NiPt(11-20) surface in R-3m, #166, 8.0 Å thin film; PBEsol (remark: doubtful: it includes the strain energy of another functional's geometry); surface energy 2.74 J/m²
Sc4GaAl3N8 in Pm, #6, neutral N vacancy (next to 2 Ga and 4 Sc), 32-atom cell, μi = μi(pure element); PBEsol; formation energy 3.42 eV
ferroelectric LiNbO3 in R3c, (11-20) surface, 10.3 Å film; MACE-MPA-0 (machine-learned potential); surface energy 0.94 J/m²
ZrNi4Zn in F-43m, Hf substituting for Zr, 1 in 4; PBE; density of states within about 0.4 eV of the Fermi level 0.682 states/eV per atom
Mn9Ag2IrN3 in P-3m1, #164; PBE+rVV10L (remark: doubtful: it includes the strain energy of another functional's geometry); energy of mixing from Mn3IrN and Mn3AgN in the Pm-3m structure -4.645 meV/atom
Hf2TiC3 in P2/m, #10, substitutional Mo impurity at the Ti site, 1 in every 4 substituted; r2SCAN; density of states within about 0.4 eV of the Fermi level 0.210 states/eV per atom
InGa3Al2N6 in P3m1, neutral Ga vacancy (site 2 of 3), 36-atom cell; PBE; net spin moment of the cell 3.005 μB; largest spin moment on one atom 0.496 μB
InC in Fm-3m, #225, neutral C vacancy, calculated in a cell of 32 atoms; r2SCAN; mean outward shift of the defect site's first shell of neighbours 0.090 Å; largest shift of a host atom 0.090 Å
rock-salt YBi(110) surface, 11.0 Å thin film; PBEsol; work function 3.91 eV
Mn2AlAs in P21, Si substituting for Al, 25% Si; PBEsol (remark: doubtful: the average over energy may be far from the value at the Fermi level itself, and can even change the other way); density of states within about 0.4 eV of the Fermi level 0.671 states/eV per atom; spin polarisation near the Fermi level -16.23 %
Mo6PtAl in Pm-3, neutral Pt vacancy, 32-atom cell, from the pure elements; PBEsol; formation energy 4.43 eV
CsMgF3 in Pm-3m; PW91; theoretical band gap 7.09 eV
GeSe2(010) surface in Fdd2, #43, 21.3 Å thin film; LDA; theoretical band gap 1.36 eV [observed: bulk GeSe2 (amorphous): optical gap = 2.2 eV (optical absorption)]
WRuIr2O8 in Cmmm, #65; PBE; lattice constant a 6.502 Å; lattice constant b 6.641 Å; lattice constant c 6.190 Å
Ni2Ag3, slab model of the (100) surface, approximately 8 Å thick, with Cu on the outermost Ag sites; PBE; work function 4.58 eV
Pd2Si in P-62m, #189, substitutional Al impurity at the Si site (site 2 of 2), 16.7% Al doping; PBEsol; lattice constant a 6.496 Å; lattice constant c 3.446 Å; mean distance from the doped site to its 9 nearest neighbours 2.510 Å; change in volume per atom 0.765 %
Ti2PtPdSi2(100) surface in Pmn2_1, #31, 5.7 Å thin film; PBEsol (remark: doubtful: it includes the strain energy of another functional's geometry); surface energy 2.61 J/m²
tetragonal ZrO2(100) surface, 3.6 Å thin film; HSE06@PBE; theoretical band gap 5.39 eV [observed: bulk ZrO2 (tetragonal, P42/nmc): band gap = 5.8 eV]
Cu3Pt in Pm-3m, (111) surface, 6.4 Å film; WC; theoretical band gap 0.00 eV [observed: bulk Cu3Pt (ordered L1_2, Pm-3m): band gap = 0 eV (metallic, no gap)]
TiGaSb(100) surface in Fdd2, #43, 3.9 Å thin film; rev-vdW-DF2; work function 4.61 eV
Fe3PtNi2(100) surface in Cmmm, #65, 7.3 Å thin film; PBE; net magnetic moment 1.69 μB per atom
SnSiGe2 in R3m; PW91; density of states within about 0.4 eV of the Fermi level 0.056 states/eV per atom
Sb, slab model of the (0001) surface, approximately 7 Å thick, with Sn on the outermost Sb sites; PW91; theoretical band gap 0.00 eV
TaNb3O8 in Cmmm, #65, neutral Nb vacancy (site 2 of 2), calculated in a cell of 24 atoms; PBEsol; density of states within about 0.4 eV of the Fermi level 0.220 states/eV per atom